With DFT-PBEsol, we obtain for RuWO₅ (Amm2, No. 38) a lowest q = 0 optical phonon frequency ν_opt (minus sign if imaginary) of 65.33 cm⁻¹. Calculations on AgInTiS₃ (Cmcm, No. 63) with PET-MAD-S 1.6 (machine-learned potential) yield a lowest q = 0 optical phonon frequency ν_opt (minus sign if imaginary) of 20.06 cm⁻¹. Calculations on Sn5Ge3O8 (Pmm2) with rev-vdW-DF2 yield a lowest q = 0 optical phonon frequency ν_opt (minus sign if imaginary) of 49.52 cm⁻¹. With DFT-PBEsol, we obtain for TiSiC₂ (P3m1, No. 156) a lowest q = 0 optical phonon frequency ν_opt (minus sign if imaginary) of 200.4 cm⁻¹. With MACE-MPA-0 (machine-learned potential), we obtain for Cr₄AuGeC₂ (P6̄m2, No. 187) a lowest q = 0 optical phonon frequency ν_opt (minus sign if imaginary) of 46.99 cm⁻¹. With DFT-PBEsol, we obtain for Sr₂Ir₂Sn (C2/c, No. 15) a lowest q = 0 optical phonon frequency ν_opt (minus sign if imaginary) of 65.97 cm⁻¹. With PET-OMat-S+D3(BJ) (machine-learned potential), we obtain for AuInTe₂ (Pccm, No. 49) (remark: doubtful: it relaxed to a cell whose proportions differ from the given one's by over 8%) a lowest q = 0 optical phonon frequency ν_opt (minus sign if imaginary) of 17.33 cm⁻¹. Calculations on Mg₂CdZnO₄ (P3m1, No. 156) with MACE-MPA-0 (machine-learned potential) yield a lowest q = 0 optical phonon frequency ν_opt (minus sign if imaginary) of 51.47 cm⁻¹. With DFT-r2SCAN, we obtain for PdSnS (Pca2₁, No. 29) a lowest q = 0 optical phonon frequency ν_opt (minus sign if imaginary) of 85.04 cm⁻¹. Calculations on BaSr8Ca4 (I4/m) with DFT-PBEsol yield a lowest q = 0 optical phonon frequency ν_opt (minus sign if imaginary) of 36.38 cm⁻¹. With MACE-MPA-0 (machine-learned potential), we obtain for Ta₂NbIn₂Se₆ (R32, No. 155) a lowest q = 0 optical phonon frequency ν_opt (minus sign if imaginary) of 30.09 cm⁻¹. Calculations on RbAlSbH (R3m, No. 160) with MACE-MPA-0 (machine-learned potential) yield a lowest q = 0 optical phonon frequency ν_opt (minus sign if imaginary) of 63.50 cm⁻¹. Calculations on Hf₂Cu₂Ga (P4/mbm, No. 127) with MACE-MPA-0 (machine-learned potential) yield a lowest q = 0 optical phonon frequency ν_opt (minus sign if imaginary) of 61.86 cm⁻¹. Calculations on Ti₃Rh₄Au (R3̄m, No. 166) with DFT-PBEsol yield a lowest q = 0 optical phonon frequency ν_opt (minus sign if imaginary) of 86.87 cm⁻¹. With DFT-PBEsol, we obtain for BaMoO₄ (P2₁/m, No. 11) a lowest q = 0 optical phonon frequency ν_opt (minus sign if imaginary) of 47.30 cm⁻¹. With PET-MAD-S 1.6 (machine-learned potential), we obtain for CsRbAuP (Ama2) a lowest q = 0 optical phonon frequency ν_opt (minus sign if imaginary) of 34.83 cm⁻¹. With DFT-PBEsol, we obtain for Ti4AuC2Sb (P-6m2) a lowest q = 0 optical phonon frequency ν_opt (minus sign if imaginary) of 62.43 cm⁻¹. Calculations on MoPd₈ (I4/mmm, No. 139) with PET-OMAD-S (machine-learned potential) yield a lowest q = 0 optical phonon frequency ν_opt (minus sign if imaginary) of 120.1 cm⁻¹. Calculations on ScRh₆Ga₅ (Cmmm, No. 65) with DFT-PBEsol yield a lowest q = 0 optical phonon frequency ν_opt (minus sign if imaginary) of 98.26 cm⁻¹. Calculations on ZrTiTe₃ (P2₁/m, No. 11) with PET-MAD-S 1.6 (machine-learned potential) yield a lowest q = 0 optical phonon frequency ν_opt (minus sign if imaginary) of 64.46 cm⁻¹. Calculations on SrAgVTe₃ (P2₁/m, No. 11) with MACE-MPA-0 (machine-learned potential) yield a lowest q = 0 optical phonon frequency ν_opt (minus sign if imaginary) of 34.19 cm⁻¹. Calculations on TaW₂Mo₄ (I4mm, No. 107) with EAM (force field) yield a lowest q = 0 optical phonon frequency ν_opt (minus sign if imaginary) of 77.26 cm⁻¹. With DFT-PBEsol, we obtain for Nb₂Mo₃ (C2/m, No. 12) a lowest q = 0 optical phonon frequency ν_opt (minus sign if imaginary) of 157.7 cm⁻¹. Calculations on ZrPd₂O₆ (P3̄1m, No. 162) with SevenNet-l3i5 (machine-learned potential) yield a lowest q = 0 optical phonon frequency ν_opt (minus sign if imaginary) of 152.3 cm⁻¹.